Calculated properties

formula & space group & functional & result \\
\hline
monoclinic BiFe₂NSbSr₂ & Cm & GGA-PBEsol & magnetic moment per atom 0.0 μB per atom \\
C7H8N4S & P21 & r2SCAN+D3(BJ) & harmonic average of the effective mass of holes over crystal directions 3.598 m_0; G_H 5.61 GPa; VRH Young's modulus 14.52 GPa; Poisson's ratio (Hill) 0.295 \\